| crystal | space group | system | theory | remark | result |
|---|---|---|---|---|---|
| GeSc₄Te₇ | P3̄m1, No. 164 | v_{Sc}⁰ (site 2 of 2), 36-atom cell | DFT (PBE) | doubtful: the moment doesn't fit the electron count, so bands are partly filled on this k-mesh | cell spin magnetic moment 0.751 Bohr magnetons; largest local magnetic moment (spin contribution) 0.126 Bohr magnetons |
| MgZn₄S₅ (112̄0) surface | R3m, No. 160 | 5.8 Å film | DFT-LDA | - | conduction band minimum below the vacuum level 3.31 eV |
| B₂O₃ | R3̄c, No. 167 | atomically thin sheet, 4 layers | SCAN | - | ionization potential (IP) 7.54 eV |
| MgZn₃O₄ (010) surface | Cm, No. 8 | 6.5 Å film | DFT (PBEsol) | - | ionization potential (IP) 5.93 eV |
| alpha-CV₂ (010) surface | - | 11.5 Å film | DFT (PBE) | - | work function 3.56 eV |
| In₂Ga₂AlP₅ (112̄0) surface | R3m, No. 160 | 6.0 Å film | DFT (r2SCAN) | doubtful: it includes the strain energy of another functional's geometry | specific surface energy 0.85 J/m² |
| GeSi3O8 | Cmmm | Al substituting for Si (site 2 of 2), 1 in 6 | DFT (PBE) | - | substitution energy E_sub 0.69 eV |
| MgSiO3 | C2/m | (100) surface, 10.3 Å film | DFT-LDA | - | conduction band minimum below the vacuum level 3.73 eV |